Computed values

conversion of surface-bound cyclo[C(C)CHCHCHCH] to cyclo[C(C)CCHCHCH] by O adatoms, with OH* as co-product, on Ru(0001)
functional: optB88-vdW//rev-vdW-DF2
remark: not checked against measurements
reaction energy for separately adsorbed reactants and products: 1.03 eV

conversion of surface-bound Al(CH3)2 and MoF6 into surface-bound Al(CH3)2F and MoF5 on Mo(111)
functional: RPBE//rev-vdW-DF2
remark: this method puts whole depositions too far uphill
reaction energy for separately adsorbed reactants and products: -2.12 eV